First-principles data

monoclinic Zn₈Ge₃SiO₁₆ in P2, No. 3 by r²SCAN -> bulk modulus K 191 GPa
monoclinic SrNdScGeO₆ in Pc, No. 7 by r²SCAN -> average volume per atom 12 Å3/atom
orthorhombic AgBe₂AlTe₄ in Pmn2₁, No. 31, carriers: holes by HSE06 with spin-orbit coupling where it matters, averaged at 300 K, over all directions -> direction-averaged hole mass from HSE06 0.46 m₀
orthorhombic Nb₂FeNiSi₂ in Pmc2₁, No. 26, (120)-oriented surface by r²SCAN -> work function 4.2 eV
orthorhombic MgIr₂PtGe₂ in Pnma, No. 62, (212)-oriented surface by r²SCAN (remark: perhaps lowered by a distortion) -> specific surface energy 1.3 J/m²
SiC in Pm-3n by r²SCAN+rVV10 -> shear modulus G 115 GPa, E 285 GPa [experiment: SiC (phase not stated): shear modulus = 192 GPa (ceramic, armour-grade tile, density 3.154 g/cm3, ultrasonic); SiC (α, P63mc): Young's modulus = 450 GPa (pressureless-sintered dense commercial ceramic)]
monoclinic CdBeSe₂ in Cc, No. 9 by r²SCAN+rVV10 -> magnetic moment 0.0 Bohr magnetons per atom
orthorhombic Sc₂TiO₅ in Cmcm, No. 63 by HSE -> calculated E_g^dir 5.02 eV
cubic Cu₃AsTe₄ in P-43m, No. 215, (111)-oriented surface, slab: large by BEEF-vdW, on RPBE's structures -> H adsorption energy (BEEF-vdW) 0.19 eV, adsorption energy ΔE_ads of CO calculated with the BEEF-vdW functional -0.59 eV, ΔE_H* − ΔE_CO* (BEEF-vdW) 0.78 eV
trigonal MgBe₂Te₂Se in P3m1, No. 156, H interstitial by the study of a defect (r²SCAN+rVV10, against HSE06's band edges) -> E_form (mid-gap Fermi level, growth conditions favoring the defect) 1.38 eV
trigonal PtIn₂Te₂Se₂ in P-3m1, No. 164 by r²SCAN+rVV10 -> average volume per atom 28 Å3/atom
Lu3HfV4O12 in P21/m by r²SCAN -> density 8.42 g/cm³, decomposition energy ΔE_d (compound minus competing phases) 30 meV/atom, E_coh 6.83 eV per atom, density of states at the Fermi level 0.16 per eV per atom
Ca3Y3Ir4Ge2Si4 in Amm2 by r²SCAN -> magnetic moment 0.0 Bohr magnetons per atom
tetragonal Mg₄CuZn₄AlSi₁₀P₂₀ in I-4, No. 82, Si-site B by r²SCAN, against HSE06's band edges -> donor energy level below the bottom of the conduction band 1.56 eV, E_A − E_V 0.13 eV, deepest defect transition level, from the nearer of the VBM and CBM 0.13 eV
CuIn5Al4F30 in P-1 by r²SCAN+rVV10 -> density 4.56 g/cm³, decomposition energy ΔE_d (compound minus competing phases) 5 meV/atom, E_coh 4.62 eV per atom
monoclinic ZrAs₂O₅ in C2/c, No. 15 by r²SCAN -> density 4.57 g/cm³, decomposition energy ΔE_d (compound minus competing phases) 40 meV/atom, E_coh 5.36 eV per atom
orthorhombic YB₃C₃ in Cmme, No. 67 by r²SCAN -> density 3.53 g/cm³, E_coh 6.81 eV per atom, density of states at the Fermi level 0.015 per eV per atom
GeIr2O6 in Pmma by HSE -> average volume per atom 10 Å3/atom
NaAgNi2V2O8 in P-1 by HSE -> calculated E_g^dir 3.78 eV, calculated E_g^SOC 3.74 eV
monoclinic Li₄Ca₃Ge₂N₆ in C2/m, No. 12 by r²SCAN -> magnetic moment 0.0 Bohr magnetons per atom
Ti2FeCd2 in I4/mmm by r²SCAN -> weighted surface energy γ̄ (Wulff shape) 1.17 J/m², fraction of the Wulff shape covered by the predominant {hkl} family 36 %, flatness of the minimum-surface-energy crystal shape 1.54, elongation ratio of the Wulff shape 1, formation energy of a 5 nm nanoparticle 0.084 eV per atom
orthorhombic Ba₂LuGaSe₅ in Cmc2₁, No. 36 by HSE -> calculated energy band gap 2.0 eV
Pd5PbBi in I4/mmm by r²SCAN -> average volume per atom 18 Å3/atom
orthorhombic Na₃LiDy₄Pd₂₄O₃₂ in Imm2, No. 44 by HSE -> formation energy -1.2 eV per atom